BaAg2GeSe2Te2 (Fmm2)
functional: PET-OMAD-S (machine-learned potential)
lowest ω_opt(Γ) (< 0 if imaginary): -41.18 cm⁻¹

Sr3Bi2O8 (R-3m, no. 166)
functional: DFT (PBEsol)
lowest ω_opt(Γ) (< 0 if imaginary): -128.8 cm⁻¹

Co3Zn2Ga (P-3m1, no. 164)
functional: PET-OMat-S (machine-learned potential)
lowest ω_opt(Γ) (< 0 if imaginary): 133.4 cm⁻¹

ScAgZnAl (F-43m, no. 216)
functional: MACE-MPA-0 (machine-learned potential)
lowest ω_opt(Γ) (< 0 if imaginary): 114.1 cm⁻¹

C8H6Te2 (P21/c, no. 14)
functional: rVV10
lowest ω_opt(Γ) (< 0 if imaginary): 29.65 cm⁻¹

Sr2Hg2As3 (C2/m)
functional: SevenNet-l3i5 (machine-learned potential)
lowest ω_opt(Γ) (< 0 if imaginary): 26.39 cm⁻¹

C20H18F2N2O4 (P-1, no. 2), 1 GPa
functional: HSE06+D3(BJ)
remark: doubtful: the cell isn't fully relaxed
lowest ω_opt(Γ) (< 0 if imaginary): 48.21 cm⁻¹

CS2 (Pnma, no. 62)
functional: HSE06+D3
lowest ω_opt(Γ) (< 0 if imaginary): 22.94 cm⁻¹